DFT results

Compound	Symmetry	Theory	DOS at the Fermi level [per eV per atom]
GaCuIrMg3Y3	#174	r²SCAN	0.75
Y3Ni5Si	Imma	r²SCAN	0.58
Au3IrSr6	#14	r²SCAN	0.40
Al4Sr2Ba	#71	r²SCAN	0.72
ZnLa4Te3	#65	r²SCAN+rVV10	0.49
AgIrSr3	#12	r²SCAN	0.54
Zn5Ba2Si	#63	r²SCAN	0.55
Ga2Mo2C	#194	r²SCAN	0.35
InZn4Pt5	#123	r²SCAN	0.21
Heusler AlTiPd2	-	r²SCAN	0.82
Mg2CuIn8	P4/mmm	r²SCAN	0.39
Zn2Au8Mn	#12	r²SCAN	0.24
Fe5Si	#123	r²SCAN	0.48
PtPdBa	#74	r²SCAN	0.24
Po2Se3	#12	r²SCAN+rVV10	0.30
IrSr6Sb2	#189	r²SCAN+rVV10	0.38